Simulation summary

When an isolated pair of neutral N and Ba atoms (lowest electronic state found, spin-unrestricted) is calculated with scalar-relativistic Hartree-Fock (remark: unlike r2SCAN's), the twice the total spin projection (2S_z) at 0.25 Å is 1.

We ran scalar-relativistic MP2 on an isolated neutral C–Os atom pair (most stable electronic state found within the spin-unrestricted approach) (remark: unlike r2SCAN's) and found that its twice the total spin projection (2S_z) at 1.1 Å is 0.00.

We ran scalar-relativistic r2SCAN on an isolated neutral Ag–Re atom pair (most stable electronic state found within the spin-unrestricted approach) and found that its twice the total spin projection (2S_z) at 1.5 Å is 4, its twice the total spin projection (2S_z) at 1.6 Å is 4, its twice the total spin projection (2S_z) at 1.8 Å is 6, its twice the total spin projection (2S_z) at 2 Å is 6, its twice the total spin projection (2S_z) at 2.2 Å is 6 and its twice the total spin projection (2S_z) at 2.4 Å is 6.

When an isolated neutral Be–Zn atom pair (most stable electronic state found within the spin-unrestricted approach) is calculated with scalar-relativistic r2SCAN (remark: spin-contaminated, so the true ground state's may differ), the twice the total spin projection (2S_z) at 1.8 Å is 0.00, the twice the total spin projection (2S_z) at 2 Å is 0.00 and the twice the total spin projection (2S_z) at 2.2 Å is 0.00.

When an isolated neutral Ca–Sn atom pair (most stable electronic state found within the spin-unrestricted approach) is calculated with scalar-relativistic r2SCAN (remark: spin-contaminated, so the true ground state's may differ), the twice the total spin projection (2S_z) at 0.25 Å is 0.00, the twice the total spin projection (2S_z) at 2.4 Å is 2 and the twice the total spin projection (2S_z) at 2.6 Å is 2.

We ran scalar-relativistic r2SCAN on an isolated neutral Ar–Rh atom pair (most stable electronic state found within the spin-unrestricted approach) and found that its twice the total spin projection (2S_z) at 1.2 Å is 1, its twice the total spin projection (2S_z) at 1.3 Å is 1, its twice the total spin projection (2S_z) at 1.4 Å is 1, its twice the total spin projection (2S_z) at 1.5 Å is 1, its twice the total spin projection (2S_z) at 1.6 Å is 1 and its twice the total spin projection (2S_z) at 1.8 Å is 1.

When an isolated neutral Be–Ba atom pair (most stable electronic state found within the spin-unrestricted approach) is calculated with scalar-relativistic r2SCAN, the twice the total spin projection (2S_z) at 0.125 Å is 2, the twice the total spin projection (2S_z) at 0.15 Å is 2, the twice the total spin projection (2S_z) at 0.2 Å is 0.00, the twice the total spin projection (2S_z) at 0.25 Å is 0.00, the twice the total spin projection (2S_z) at 0.3 Å is 2 and the twice the total spin projection (2S_z) at 0.35 Å is 2.

We ran scalar-relativistic LDA on an isolated pair of neutral Cl and Lu atoms (lowest electronic state found, spin-unrestricted) (remark: unlike r2SCAN's) and found that its twice the total spin projection (2S_z) at 0.45 Å is 0.00 and its twice the total spin projection (2S_z) at 1 Å is 2.